First-principles data

With rev-vdW-DF2 on r²SCAN+rVV10 geometries, we obtain for one Ti atom on defect-free freestanding single-layer 1H-MoSe$_{2}$ (remark: not checked against measurements; the saddle is unconfirmed; the highest hop lies on one face, not in the crossing; assumes that the spin changes freely; a lower state that displaces an atom of the sheet isn't counted) a barrier to pass through the sheet from its deepest site of 1.02 eV.